Lu3HfPd4 [Cm] | r²SCAN | shortest distance from Lu to its first shell of neighbours 2.764 Å | longest distance from Lu to its first shell of neighbours 2.987 Å